First-principles data

We ran PBE+D3(BJ) on tetragonal SnSiO₄ (space group I4̄) (biaxially strained by +1% in the (110) plane, cell otherwise fixed) and found that its electron effective mass is 0.61 m_e.